Simulation summary

[GLLB-SC] I2Br (space group C2), uniaxial strain ∥ [100]: +0.5% (remark: doubtful): hole mass (harmonic mean over directions) = 1.027 m_e
[PBEsol+D3] PbZn3S2Se2 (space group Cmm2): hole mass (harmonic mean over directions) = 0.713 m_e